DFT results

At the rev-vdW-DF2 level, the reaction Ru(CH3)Cp(CO)2* + O* → Ru(CH3)Cp(CO)* + CO2* on Ru(0001) (remark: this method puts whole depositions too far uphill) shows a reaction energy E_rxn, non-interacting separate adsorbates of 0.87 eV.